| crystal | space group | functional | result |
|---|---|---|---|
| triclinic C24H26N8 | #2 | r2SCAN+rVV10 | E_form 0.0 eV per atom |
| orthorhombic MnW5 | #65 | r²SCAN | number of electrons in occupied 5d states per W atom 5.0; occupied W 5d band center relative to the Fermi level -2.92 eV; number of electrons in occupied 3d states per Mn atom 5.7; occupied Mn 3d band center relative to the Fermi level -2.26 eV |